Calculated properties

* PrFeSi [No. 129]: PBEsol net magnetization 0.62 Bohr magnetons per atom
* Ga3NSb2 [No. 119]: r2SCAN DOS near EF (about ±0.2 eV) 0.217 states/eV per atom
* BaPtZn2Ga [No. 107]: r2SCAN+SOC DOS near EF (about ±0.2 eV) 0.465 states/eV per atom
* BaAsO3 [R3m]: PBEsol effective mass of electrons 0.45 m₀